Simulation summary

compound & symmetry & system & functional & remark & result \\
\hline
Pd4Cr (110) surface & I4/m & d_slab = 4.3 Å & r2SCAN meta-GGA & not the ground state & net magnetic moment 0.75 μB/atom \\
In4GaAs5 & Cm & - & r2SCAN meta-GGA & - & lattice constant a 7.380 Å; lattice constant b 4.261 Å; lattice constant c 17.58 Å \\